Simulation summary

cubic ScNiSn(110) slab (F$\bar{4}$3m), film thickness 10.8 Å
functional: DFT (LDA)
work function: 3.79 eV

monoclinic V$_{2}$CuGa(010) slab (P2$_{1}$/m), film thickness 9.4 Å
functional: DFT (r2SCAN)
work function: 3.94 eV

Ba$_{2}$Sr$_{7}$, slab cut parallel to the (10$\bar{1}$1) plane, roughly 10 Å in thickness, a {811} face of the cubic parent, outermost strontium substituted with calcium
functional: DFT (r2SCAN)
work function: 2.56 eV

hexagonal RuCo$_{2}$Ni(11$\bar{2}$0) slab (P$\bar{6}$m2), film thickness 5.1 Å
functional: hybrid DFT (HSE06)
work function: 4.22 eV